Simulation summary

1. wurtzite Al0.67Sc0.33N(0001) capacitor with short-circuited Pt(111) electrodes, 8 cation planes thick, ordered alloy with zigzag chains of the rarer cation, fcc Pt strained to fit the film, abrupt single-domain model, polarized from bottom to top, with one added N atom in the layer of cation plane 7 from the bottom, one per 55 Å², neutral cell, planes counted from the interface that the polarization points away from: r²SCAN+rVV10 (remark: not checked against measurements) out-of-plane polar displacement of cations relative to anions in cation layer 1 0.45 angstrom, out-of-plane polar displacement of cations relative to anions in cation layer 2 0.52 angstrom, out-of-plane polar displacement of cations relative to anions in cation layer 3 0.52 angstrom, out-of-plane polar displacement of cations relative to anions in cation layer 4 0.52 angstrom, out-of-plane polar displacement of cations relative to anions in cation layer 5 0.51 angstrom, out-of-plane polar displacement of cations relative to anions in cation layer 6 0.51 angstrom